First-principles data

* LaDyNi₃P₃O (P4/nmm): Meep, on r2SCAN wire-grid extinction ratio at 193 nm 33.8 dB, wire-grid transmittance at 193 nm 25 %
* perovskite BiRhO₃: Meep, on r2SCAN with the gap of HSE06 wire-grid extinction ratio at 193 nm 31.8 dB, wire-grid transmittance at 193 nm 25 %
* Ba₃Sr₂Ge₂N₆ (C2/c), gap: G0W0, wavelength: 193, period: 100, width: 30, height: 150: Meep, on r2SCAN with the gap of G0W0@r2SCAN wire-grid extinction ratio at 193 nm 54.8 dB, wire-grid transmittance at 193 nm 28 %
* MgGaTeI2 (R3m), gap: HSE06, wavelength: 193, period: 100, width: 30, height: 150: Meep, on r2SCAN+rVV10 with the gap of HSE06 wire-grid extinction ratio at 193 nm 31.1 dB, wire-grid transmittance at 193 nm 26 %
* TlGa₃Al₄I₁₆ (P2), gap: HSE06, wavelength: 193, period: 100, width: 30, height: 150: Meep, on r2SCAN with the gap of HSE06 wire-grid extinction ratio at 193 nm 39.6 dB, wire-grid transmittance at 193 nm 28 %
* Zn7InCrSn3ON11 (Pmn21), gap: own, wavelength: 193, period: 100, width: 30, height: 150: Meep, on r2SCAN with the gap of VASP's r2SCAN wire-grid extinction ratio at 193 nm 31.9 dB, wire-grid transmittance at 193 nm 28 %
* CuZnSeBr (R3m): Meep, on r2SCAN with the gap of HSE06 wire-grid extinction ratio at 193 nm 35.3 dB, wire-grid transmittance at 193 nm 22 %
* La3Pd6Ga2 (Im-3m): Meep, on r2SCAN wire-grid extinction ratio at 193 nm 11.4 dB, wire-grid transmittance at 193 nm 24 %